compound & symmetry & system & functional & remark & result \\
\hline
gaseous Ga(SiMe3)Cl2 & - & name: dichloro(trimethylsilyl)gallium & binary-encounter-Bethe (BEB) theory on G0W0 levels//ωB97X-D3(BJ) & not checked against measurements & total electron ionization cross section at 70 eV 22.6 Å²; total electron ionization cross section at 100 eV 21.6 Å²; total electron ionization cross section at 200 eV 16.9 Å²; total electron ionization cross section at 500 eV 9.97 Å²; total electron ionization cross section at 1000 eV 6.10 Å² \\
tetragonal Ti$_2$N (dititanium nitride) & P4$_2$/mnm & P hopping between interstitial positions, P sitting on an N site, N displaced, slowest direction, in-plane (001) & r2SCAN+rVV10 + harmonic transition-state theory on rescaled r2SCAN geometries and vibrations & not checked against measurements; the lowest interstitial has a host atom off its site, which may take a high barrier to reach; in the undisturbed crystal it would dissolve less, bind to vacancies more strongly and perhaps move faster; one saddle of the network is mostly a move of host atoms, with an assumed prefactor; a lower path may have been missed; reaching this path from the most stable site may cost more & base-10 logarithm of the diffusivity D (m²/s) at 100 °C -45.5; base-10 logarithm of the diffusivity D (m²/s) at 400 °C -28.2; base-10 logarithm of the diffusivity D (m²/s) at 800 °C -20.2; Arrhenius activation energy E$_a$ of diffusion at 400 °C 2.86 eV; log10 of the diffusion pre-exponential factor D$_0$ (m²/s) at 400 °C -6.8 \\
amorphous InZnO_x (In/Zn = 2/1) & - & In atom (bonded to 6 O; 3.75 Å from the defect) at an O vacancy holding one H (charge -1; as H on metal; the missing O was bonded to 3 In; nearest metals In at 1.7 Å, In at 2.3 Å, In at 2.5 Å, In at 3.0 Å and In at 3.0 Å) & HSE06 on r2SCAN geometries & such values missed their lab check, which had only other elements; a learned potential made the glass; the structure isn't a minimum in HSE06; it may ionize in a larger cell; metals trap two of the electrons, and in HSE06 such forms are almost never as stable as charge +1 & nuclear quadrupole interaction constant C_Q(¹¹⁵In) 155 MHz \\
cubic Cu (copper) & Fm$\bar{3}$m & cleavage along a (111) plane doped with Ru at Cu sites, 6.03 Ru atoms/nm² (1 per 3 primitive surface cells), charge-neutral supercell, cleaved between atomic layers 2.06 Å apart & r2SCAN+rVV10 on r2SCAN geometries & not checked against measurements & relaxed cleavage energy (sum over both faces) 3.89 J/m² \\
wurtzite GaN & P63mc & Cd on Ga's site next to F on N's site, charge 0, spin 1/2, about C1 symmetry, nucleus: N with 3 Ga at 1.89 to 1.91 Å and 1 Cd at 2.16 Å, 3.82 Å from the atom with the most spin & PBEsol on HSE06 geometries & this charge is never the stable one & ¹⁴N Fermi contact hyperfine constant 12.1 MHz; ¹⁴N dipolar HFCC A$_{dip}$ (A∥ = A$_{iso}$ + 2A_dip) 1.62 MHz; C$_Q$(¹⁴N) -0.71 MHz; ∫(ρ↑ − ρ↓) dV over the atom's Voronoi cell 0.036 electrons \\
cubic Al$_3$Sc (scandium trialuminide) & Pm$\bar{3}$m & randomly distributed substitutional Ru on Al sites, 5.8 defects per 100 lattice sites, i.e. 8% of the Al sublattice & PBEsol & - & typical nearest-neighbour Ru–Ru separation 3.35 Å; typical separation of Ru from its nearest Sc neighbour 2.84 Å; typical separation of Ru from its nearest Al neighbour 2.68 Å; typical nearest-neighbour Sc–Sc separation 4.03 Å; typical separation of Sc from its nearest Al neighbour 2.83 Å; typical nearest-neighbour Al–Al separation 2.81 Å \\
surface reaction CH$_3$O(a) → CH$_3$(a) + O(a) on the Si termination of HfSi(210) (unit cell axes b < c < a) & - & - & harmonic transition-state theory on rev-vdW-DF2 & this method missed its lab check on barriers; a structure isn't fully relaxed & log10 of the forward rate constant in s⁻¹ at 200 °C -0.5; log10 of the forward rate constant in s⁻¹ at 300 °C 1.8; log10 of the forward rate constant in s⁻¹ at 400 °C 3.5; log10(k$_{rev}$/s⁻¹) at 300 °C, per site at unit coverages -5.2 \\
3C-SiC & F-43m & C on Si's site next to O on C's site, 3C polytype, charge +1, spin 1/2, about C3v symmetry, nucleus: C with 4 Si at 1.87 to 1.89 Å, 3.55 Å from the atom with the most spin, mean of 3 alike & HSE06 & - & smallest-magnitude principal component of the carbon-13 HFC tensor 6.93 MHz; ¹³C hyperfine tensor eigenvalue with the second-largest absolute value 7.02 MHz; ¹³C hyperfine tensor eigenvalue with the largest absolute value 7.62 MHz; core-polarization contribution to the ¹³C isotropic hyperfine coupling constant 0.33 MHz \\
reaction HF + Ge(OH)(GeH$_3$)$_2$(OGeH$_3$) → GeH$_3$(OH) + GeF(OH)(GeH$_3$)$_2$ in aqueous solution & - & 1 mol dm⁻³ in pure water, undissociated forms, no explicit solvent & PBE0-D3(BJ)/SMD//B3LYP-D4 & checked against only a few measurements; the continuum hydrates HF too weakly & Δ$_r$G(25 °C) -35.3 kJ/mol \\
clean C54-TiSi$_2$(001) & - & Mo atom (bonded to O and 4 Cl, and to 2 Si and Ti of the surface) of intact adsorbed MoOCl4, adsorption density 0.64 nm⁻² & PBEsol ΔSCF on r2SCAN+rVV10 geometries & its lab check passed, but had no case like this; the thin slab distorts; the surface is metastable, as it has a lower form; partly dissociated, with a bond stretched by over 18%; its calibration, in a metal, may not carry over; at best metastable, as a reacted form is lower; about the mean of a spin-split line; less sure for a transition metal in a compound & Mo 3d5/2 core-level binding energy (CLBE, Fermi-level reference, aligned to one measured peak) 228.38 eV \\
amorphous In-Ga oxide (In:Ga = 1:2) & - & O atom (bonded to 1 In and 2 Ga; 3.39 Å from the defect) at an O vacancy holding two H (charge 0; as two H on metals; the missing O was bonded to 1 In and 2 Ga; nearest metals Ga at 2.0 Å, Ga at 2.2 Å, In at 2.3 Å, Ga at 2.8 Å and Ga at 3.5 Å) & HSE06 on r2SCAN geometries & such values missed their lab check; a learned potential made the glass & ¹⁷O quadrupole coupling constant (C_Q) 5.01 MHz \\
alpha-cristobalite SiO$_2$ (101) surface carrying 4.9 × 10¹⁴ single silanols/cm² & - & band of the antisymmetric C-H stretch of CH3 bonded to N (the higher in wavenumber of 2 such; 5 modes per cell) at the reacting site after the step Mg-O-H* + Hf(NMe2)4 → Mg-O-Hf(NMe2)3* + HNMe2 (earlier: MgCp2 binds at O-H and loses Cp as CpH, then H2O replaces the grafted group's Cp with OH, releasing CpH), in-plane cell area of 1.6 nm² & PBEsol & not checked against measurements; the product may have lower forms; rough, from few k-points & in-plane IR intensity per cell (x + y) 71 km/mol \\
bixbyite indium(III) oxide & Ia$\bar{3}$ & defect pair of Al on the In site and N on the O site, charge 0, spin 1/2, on the In site with 6 O at a mean 2.18 Å, about C1 symmetry, nucleus: O with 4 In at 2.16 to 2.21 Å, 2.86 Å from the atom with the most spin & HSE06 & - & N$_p$↑ − N$_p$↓ in the atom's PAW sphere 0.028 electrons \\
an extra Ni atom in amorphous TiO2 & - & charge +2, mean over cells' lowest sites & r2SCAN & this method missed its lab check; a learned potential made the glass & separation of the nickel atom from its closest neighbor 1.97 Å \\
diamond(100)-(2×1):H, one H on each dimer atom & - & etch step (*C)2(*CH)CH → the surface without it + CH2(g) (CH2 leaving, with its neighbour's H), surface area of 1.01 nm² per cell & r2SCAN+rVV10 & this method missed its lab check on barriers; a spin crossing wasn't calculated; for the first to leave a perfect terrace; its electronic state is in doubt; no saddle was found; other bonds change too & activation barrier 10.44 eV \\
bond-breaking step CH$_3$OH* → CH$_2$OH* + hydrogen adatom on ruthenium (10$\bar{1}$5) with a preadsorbed C$_2$H$_5$ density of 5.9 nm⁻² & - & in-plane cell area 1.35 nm² & harmonic transition-state theory on RPBE//rev-vdW-DF2 & the layer has a lower arrangement that the search missed; the barrier may be too high, as the path starts above the reactants' lowest state; the layer rearranges into a higher form than its reference, and a lower one may exist; the search may have missed a lower arrangement of the layer & log10 of the unblocked reaction probability per gas-surface encounter at 300 °C (no blocking by the layer) -22.6 \\
wurtzite aluminum nitride & P6$_3$mc & defect pair of B on the Al site and Y on the Al site, charge -1, spin 1/2, about Cs symmetry, nucleus: B with 3 N at 1.52 to 1.59 Å and 2 Al at 2.38 to 2.39 Å, part of the defect and with the most spin & PBEsol on HSE06 geometries & - & isotropic hyperfine parameter a for ¹¹B 66.6 MHz; dipolar hyperfine coupling T of ¹¹B (A∥ = a$_{iso}$ + 2T) 26.9 MHz; nuclear quadrupole coupling constant of ¹¹B -0.44 MHz; ∫(ρ↑ − ρ↓) dV over the atom's Voronoi cell 0.372 electrons \\
H$_2$/fluorinated rutile-SnO$_2$(110) (F_t 4.7 nm⁻², F_br 4.7 nm⁻²) & - & 0.78 intact molecules per nm² & r2SCAN+rVV10 & - & surface preparation energy (distortion to the adsorption geometry) 0.00 eV; molecular deformation energy on adsorption 0.00 eV; ΔE$_{int}$ of the deformed adsorbate and slab -0.08 eV; nonlocal correlation contribution to the adsorption energy (dispersion) -0.04 eV; ΔZPE_ads 0.06 eV; highest harmonic vibrational frequency of the adsorbate 4380 cm⁻¹ \\
O at the Σ3 (112)[1-10] symmetric tilt grain boundary in fcc Al & - & interstitial, 2.56 solute atoms per nm² & r2SCAN & - & nearest-neighbor O-Al distance (shortest) 1.85 Å; increase in normal expansion over the pure, solute-free grain boundary 0.07 Å \\
a single Ag adatom on bare InAs(110) & - & - & transition-state theory on HSE06//r2SCAN+rVV10 with r2SCAN+rVV10's prefactor & the same calculation in r2SCAN+rVV10 missed its lab check on barriers & hopping rate per path in the second easiest direction at 25 °C 5.0 s⁻¹; hopping rate per path in the second easiest direction at 100 °C 990 s⁻¹; hopping rate per path in the second easiest direction at 250 °C 410000 s⁻¹; hopping rate per path in the second easiest direction at 400 °C 1.2e+07 s⁻¹ \\
dissociation of adsorbed OCFO into adsorbed CO$_2$ and F on Ir(100) & - & - & r2SCAN+rVV10//rev-vdW-DF2 & not checked against measurements & ΔE of reaction with adsorbates at infinite separation 0.01 eV \\
amorphous GaZnO_x (Ga/Zn = 1/1) & - & Zn atom (bonded to 4 O; 3.37 Å from the defect) at an O vacancy (charge +2; the missing O was bonded to 2 Ga and 2 Zn; nearest metals Ga at 1.8 Å, Ga at 2.0 Å, Zn at 2.1 Å, Zn at 2.6 Å and Zn at 3.4 Å) & r2SCAN & such values missed their lab check; a learned potential made the glass; the sign means little, as η is near 1 & C_Q (e²qQ/h) of ⁶⁷Zn -20.3 MHz; η$_Q$ 0.93 \\
baddeleyite-type hafnia & - & defect pair of Sr on the Hf site and Ti on the Hf site, charge -1, spin 1/2, about C1 symmetry, nucleus: Hf with 7 O at 2.02 to 2.30 Å, 2.13 Å from the atom with the most spin & HSE06 & this charge is never the stable one; the isotropic part lacks core polarization & hafnium-177 hyperfine interaction tensor eigenvalue closest to zero -9.83 MHz; ¹⁷⁷Hf principal hyperfine coupling constant (middle by magnitude) -11.7 MHz; hafnium-177 hyperfine interaction tensor eigenvalue farthest from zero -12.4 MHz \\
otherwise H-covered Ge(001)-2×1, strained by −1.5% in its plane & - & reaction Cl* + H* → HCl(g) (recombinative desorption) at neighbouring atoms of two dimers in one row (Ge-Cl and Ge-H), 2.48 nm² cell & HSE06-D3(BJ)//r2SCAN+rVV10 & not checked against measurements & ΔE$_{rxn}$ (separated products) 2.36 eV; ΔE$_{rxn}$ (adsorbed products, before desorption) 2.12 eV; energy required to desorb the gaseous product 0.23 eV \\
defect complex of an oxygen vacancy and an added nitrogen atom near the a-HfO$_2$/a-SiO$_2$ heterointerface (model 2) & - & within non-crystalline HfO$_2$, 1.0 Å from interface no. 1 & HSE06 & one site in one model & net spin polarization N↑ − N↓ in charge state -1 0.00 Bohr magnetons; length of the shortest bond formed by the N atom, with Hf, charge state -1 2.008 Å; Q(N) from IAO analysis, charge state -1 -0.86 e \\
the gas-phase protolysis TaBr4F + HF → TaBr3F2 + HBr & - & - & ωB97M-V//ωB97X-D3(BJ) & this method missed its lab check on transition metals' reaction enthalpies & 298 K reaction enthalpy -47.4 kJ/mol; ΔG of reaction at 100 °C and 1 bar -48.1 kJ/mol; ΔG of reaction at 200 °C and 1 bar -48.6 kJ/mol; ΔG of reaction at 300 °C and 1 bar -49.1 kJ/mol; ΔG of reaction at 400 °C and 1 bar -49.6 kJ/mol \\
aqueous conversion of [Sr(SO4)(OH)(H2O)5]⁻ (capped trigonal prismatic, singlet, ligand bound by 1 sulfuryl O) to [Sr(SO4)(OH)(H2O)4]⁻ (capped trigonal prismatic, singlet, ligand bound by 2 sulfuryl O) & - & balanced by liquid water; ligand, in any protonation state: sulfate & LC-ωPBE-D3(BJ)/SMD//B3LYP-D4 with no outer waters & not checked against measurements & standard Gibbs free energy change at 25 °C -4.2 kJ/mol \\
beta-gallium(III) oxide & C2/m & Na on the Ga site, charge-neutral, on the Ga(oct) sublattice & HSE06 (partly with r2SCAN force constants) + T-matrix & not checked against measurements; rough, as an atom is too loosely held to be harmonic & lowest frequency of resonant phonon scattering, identified from phase shifts, sharp or broad 1.5 THz \\
bare TaN(0001) in the θ phase, ending in Ta & - & etch step CCl4(g) → CCl (on 3 Ta) + 3 Cl (each on 3 Ta) (CCl4 breaking its C-Cl bond), surface area of 0.89 nm² per cell & rev-vdW-DF2//r2SCAN+rVV10 & not checked against measurements; its electronic state is in doubt; the surface is metastable, as it has a lower form & ΔE$_{rxn}$ (separated reactants → product) -11.12 eV \\
bare α-Al2O3(1-102) & - & etch step *OH + *OH → *O + H2O(g) (H2O forming from OH and a neighbouring OH; once the site has reacted with 2 HF), 1.22 nm² cell & r2SCAN+rVV10 & not checked against measurements; other bonds change too; the initial surface may have a lower form & reaction energy (to the separated products, at the best site found) 2.28 eV \\
bond-breaking step that turns adsorbed HN(CH$_3$)$_2$ into adsorbed N(CH$_3$)$_2$ plus hydrogen adatom on Al/Ru-terminated RuAl(110) & - & - & harmonic transition-state theory on rev-vdW-DF2 & this method missed its lab check on barriers & log10 of the forward rate constant in s⁻¹ at 200 °C 4.6; log10 of the forward rate constant in s⁻¹ at 300 °C 6.1; log10 of the forward rate constant in s⁻¹ at 400 °C 7.3; log10(k$_{rev}$/s⁻¹) at 300 °C, per site at unit coverages 4.9; log10 of the reactive sticking coefficient at 300 °C -0.5 \\
cubic NbN (niobium mononitride) & Fm$\bar{3}$m & uniaxial strain ε$_{zz}$, z ⊥ (111), ε$_{xx}$ = ε$_{yy}$ = ε$_{xy}$ = 0 & r2SCAN & not checked against measurements; in r2SCAN the structure is unstable, or nearly so, even before it's strained; another distortion may set in much earlier; earlier instabilities weren't tested & ideal strength under uniaxial strain (first maximum of the true stress) 85.3 GPa; critical engineering strain ε$_c$ at peak tensile stress 54 %; ideal-strength-to-longitudinal-modulus ratio (σ$_{ideal}$/M) 0.208 \\